Simulation summary

alpha-aluminum oxide (R-3c), Zr atom occupying an Al lattice site (Zr_Al), charge state +1, free-carrier scattering neglected, defect concentration 1 × 10²⁰ cm⁻³, directionally averaged by PBEsol (partly with r²SCAN force constants) + T-matrix and Boltzmann transport (remark: the same calculation in r2SCAN missed its lab check on dopants that give free carriers; the defect's scattering is probably a little low) → lattice thermal conductivity at 300 K with defect scattering from force-constant changes only 30.0 W m-1 K-1
gaseous TeO(OH)2, name: dihydroxooxotellurium by B2GP-PLYP-D3(BJ)//ωB97X-D3(BJ) (remark: not checked against measurements) → vertical ionization energy 10.59 eV, ionization energy (adiabatic) 10.10 eV, adiabatic electron affinity E_ea 1.16 eV, VDE (anion) 2.60 eV
gas-phase dissociation FeCpCl⁺ → FeCl⁺ + Cp by ωB97M-V//ωB97X-D3(BJ) (remark: not checked against measurements; a ground state's spin is unsure; spin-contaminated) → dissociation energy at 0 K 3.30 eV
the reaction HCHO* → HCO* + H* on Ir(211) by r²SCAN+rVV10//rev-vdW-DF2 (remark: the same calculation in rev-vdW-DF2 missed its lab check) → activation energy from the adsorbed reactant 0.10 eV, apparent activation barrier, referenced to the gas-phase reactant -1.95 eV
freestanding ZrO2 membrane with (111) faces and 4 cation layers, derived from the polar oIII polymorph (Pca2_1), polar axis [001], adsorbed species: OH⁻ (positive face) and H⁺ (negative face), 1 each per 46 Å² by r²SCAN+rVV10 (remark: not checked against measurements) → ⟨d_bond⟩ in cation layer 1 from the P+ face 2.150 Å, ⟨d_bond⟩ in cation layer 2 from the P+ face 2.147 Å, ⟨d_bond⟩ in cation layer 3 from the P+ face 2.148 Å, ⟨d_bond⟩ in cation layer 4 from the P+ face 2.125 Å
tetragonal P42/nmc phase of ZrO2 with Al (3.12% of cation sites) and Y (3.12% of cation sites), charge-balanced by vacancies on 1.56% of the O sublattice, zero external stress, random alloy modelled by one Zr30AlYO63 SQS by r²SCAN+rVV10 → effective CN of O 3.3, mean interatomic distance from O to its bonded neighbors 2.139 Å
β-gallium(III) oxide, Sn atom occupying a Ga lattice site (Sn_Ga), 4i site, CN = 6 (O), mean d = 2.00 Å by r²SCAN with HSE06 band edges + a hydrogenic model with r²SCAN's band mass (remark: the host's gap may be too narrow; this method missed its lab check) → ε(0/+1) − E_v 4.17 eV, E_c − ε(0/+1) 0.03 eV; vs observed: Ga2O3 (β, C2/m): defect level below the conduction band 10 meV (for Sn, donor, activation energy)
bare Si(100) in the p(2×2) buckled-dimer reconstruction, Si atom (in C3H9Si; bonded to 3 C, and to Si of the surface) of the adsorbed product of the step SiMe3Cl → SiMe3* + Cl*, 0.85 nm⁻² coverage by HSE06 ΔSCF on r²SCAN+rVV10 geometries (remark: not checked against measurements; the product may have lower forms) → Si 2p3/2 CLS (ref.: Si bonded to 3 C and 1 Cl in gas-phase TMSCl) -2.12 eV
an O vacancy near the interface of nitrided SiO2 on the polar faces of 4H-SiC, 3.0 Å into the amorphous SiO2 from interface 1, the Si face, (0001), of 4H-SiC against nitrided SiO2, at a site bonded to 2 Si by TASK (remark: one site in one model; shallow levels aren't counted; a lower state of another sort isn't counted) → equilibrium defect charge at E_F − E_V = 0, referenced to the 4H-SiC valence band 2 e, stable charge state at the CBM of 4H-SiC 0.00 e
bare Ru(0001) slab, reaction Hf(NMe2)4 → C8H23HfN4* + H* (by C-H scission; Hf(NMe2)4 = tetrakis(dimethylamido)hafnium) at a full inhibitor layer of CF3COOH (bound by CF3COOH → C2O2F3* + ½ H2; 6.3 per nm²), 1.57 nm² supercell, gas pressure 10 Pa by transition-state theory on r²SCAN+rVV10 (remark: not checked against measurements; a higher saddle may lie on the way; assumes that the H is carried off; other bonds change too; the adsorbed precursor is ionized, so this holds only at about one per cell; the inhibitors move aside, over an unknown barrier; with estimated vibrations) → log10 of the site-normalised net rate (s⁻¹) at 150 °C, parallel reactions not considered -27.5, log10 of the site-normalised net rate (s⁻¹) at 250 °C, parallel reactions not considered -23.5, log10 of the site-normalised net rate (s⁻¹) at 350 °C, parallel reactions not considered -20.8
amorphous HfO2 capacitor with TaN(001) electrodes and 4.8 excess O atoms per nm², N atom (bonded to 5 Ta at 2.11 to 2.33 Å; in the electrode's outer plane) in a stack by r²SCAN ΔSCF (remark: atoms' shifts narrowly missed their lab check; one small model of the interface; the stack has a lower, rebuilt form) → N 1s XPS peak position in binding energy (E_F = 0, calibrated to one measured peak) 397.95 eV, ΔBE (N 1s, vs. electrode-interior mean) -0.08 eV
bare Mo(110), reaction MoO2(acac)2 → C10H13MoO6* + H* (by C-H scission; MoO2(acac)2 = bis(acetylacetonato)dioxomolybdenum) at a full inhibitor layer of (dimethylamino)trimethylsilane (bound by SiMe3(NMe2) → SiC5H14N* + ½ H2; 2.0 per nm²), less one molecule per cell,, 1.54 nm² cell by r²SCAN+rVV10 → QTAIM charge of the reacting Mo atom at the transition state 0.24 e, QTAIM charge of the reacting C atom at the transition state -0.13 e, QTAIM charge of the reacting H atom at the transition state -0.18 e
amorphous indium gallium zinc oxide with an atomic ratio of In:Ga:Zn = 2:1:1, In atom (bonded to 5 O; 3.72 Å from the defect) at an O vacancy (charge 0; the missing O was bonded to 2 In and 1 Ga; nearest metals Ga at 1.6 Å, In at 1.9 Å, In at 2.6 Å, Zn at 2.7 Å and Zn at 2.9 Å) by r2SCAN meta-GGA (remark: such values missed their lab check, which had only other elements; a learned potential made the glass) → C_Q (e²qQ/h) of ¹¹⁵In -265 MHz, EFG asymmetry parameter η 0.39
amorphous indium gallium zinc oxide with an atomic ratio of In:Ga:Zn = 3:1:1, Ga atom (bonded to 4 O; 3.76 Å from the defect) at interstitial H (charge -1; as a hydroxyl; nearest metals Ga at 2.4 Å, Zn at 2.7 Å, Ga at 2.8 Å, Zn at 2.8 Å and Zn at 3.0 Å) by LAK on r²SCAN geometries (remark: such values missed their lab check; a learned potential made the glass; it may ionize in a larger cell; metals trap two of the electrons, and in HSE06 such forms are almost never as stable as charge +1; includes a lasting rearrangement of the glass) → ⁷¹Ga quadrupole coupling C_Q (eQV_zz/h) 20.0 MHz
decomposition of surface-bound Al(CH3CH(CH3)O)Cl to adsorbed Al(CH3CH(CH3)O) and an adsorbed chlorine atom on the aluminum-terminated (110) face of γ-TiAl by RPBE//rev-vdW-DF2 (remark: this method puts whole depositions too far uphill) → ΔE_rxn (species adsorbed separately) 0.65 eV
amorphous HfO2 with 6.7 OH per nm², HfCl4 adsorbed on a full inhibitor layer of butylamine (bound by BuNH2 + OH* → C4H10N* + H2O; 4.2 per nm²), less one molecule per cell,, 1.19 nm² cell by ωB97M-V//r²SCAN+rVV10 (remark: not checked against measurements; includes a rearrangement of the surface; one patch of a glass that a learned potential made) → molecular adsorption energy (negative if bound) -2.25 eV